{"compound": "BaHBrCl", "space_group": "Pm", "method": "HSE", "calculated band-gap energy [eV]": 6.23}
{"compound": "RhTi₂ (110)", "space_group": "I4/mmm", "system": "6.4 Å thick", "experiment": "bulk RhTi2 (phase not stated): band gap = 0 eV (a metal, no gap)", "method": "HSE", "calculated band-gap energy [eV]": 0.00}
{"compound": "Ir₂YP₂ (100)", "space_group": "P4/nmm", "system": "6.1 Å thick", "method": "r²SCAN+D3(BJ)-ATM", "calculated band-gap energy [eV]": 0.00}
{"compound": "InCuSrSe₃", "space_group": "P2₁/m", "method": "HSE", "calculated band-gap energy [eV]": 1.11}
{"compound": "Co₂Mo (001)", "space_group": "Cmcm", "system": "10.2 Å thick", "method": "WC", "calculated band-gap energy [eV]": 0.00}
{"compound": "Al₃CuIn₂MgGe₂", "space_group": "Amm2", "method": "HSE12s", "calculated band-gap energy [eV]": 0.00}
{"compound": "Ti2ZnAl3", "space_group": "Cmmm", "system": "(100) surface, 5.8 Å film", "method": "r²SCAN", "calculated band-gap energy [eV]": 0.00}
{"compound": "MnKSbI₆ (112̄0)", "space_group": "P312", "system": "15.1 Å thick", "method": "DFT-LDA", "calculated band-gap energy [eV]": 1.84}